1. amorphous InGaZnO4 of low density (4.75 g/cm³), Ga atom (bonded to 4 O; 3.93 Å from the defect) at an O vacancy holding one H (charge -1; as H on metal; the missing O was bonded to 1 Ga and 2 Zn; nearest metals Ga at 1.8 Å, Zn at 2.3 Å, Zn at 2.7 Å, In at 3.1 Å and Ga at 3.8 Å): LAK on r2SCAN geometries (remark: such values missed their lab check; a learned potential made the glass; metals trap two of the electrons, and in HSE06 such forms are almost never as stable as charge +1) ⁷¹Ga quadrupolar coupling constant C_Q -8.9 MHz
2. amorphous Ga2O3, Ga atom (bonded to 5 O; 3.02 Å from the defect) at interstitial H (charge +1; as a hydroxyl; nearest metals Ga at 2.3 Å, Ga at 2.4 Å, Ga at 2.4 Å, Ga at 2.8 Å and Ga at 3.0 Å): r2SCAN meta-GGA (remark: such values missed their lab check; a learned potential made the glass; the sign means little, as η is near 1) ⁷¹Ga quadrupolar coupling constant C_Q 15.3 MHz, EFG tensor asymmetry 0.97